Calculated properties

Formula & Case & Theory & Remark & Mean d(M–O_2c) at the P⁺ surface [Å] & Mean net Bader charge of O coordinated to 2 metal atoms at the positive polar face [e] & Mean d(M–O_3c) at the P⁺ surface [Å] & Mean net Bader charge of O coordinated to 3 metal atoms at the positive polar face [e] & Average bond length of OH coordinated to 1 cation on the positively polarized surface [Å] & Average Bader charge of OH coordinated to 1 cation on the positively polarized surface [e] \\
\hline
a free-standing (101) film of 8 cation layers cut from polar orthorhombic (Pca21) ZrO2 & polar axis c, at +1.5% biaxial strain, with 1 × (OH⁻ added on the positive face and H⁺ added on the negative face) per 38 Å² cell & r2SCAN+rVV10 & not checked against measurements & 1.99 & -1.23 & 2.13 & -1.31 & 1.95 & -0.63 \\